DFT results

Q: What does HSE06 give for interstitial H (H_{i}) in rutile TiO2 (charge 0, spin 1/2, about C1 symmetry, nucleus: Ti with 6 O at 1.90 to 2.01 Å, 3.56 Å from the atom with the most spin) (remark: not checked against measurements)?
A: The C_Q(⁴⁷Ti) is -15.8 MHz and the nuclear quadrupole coupling asymmetry η is 0.46.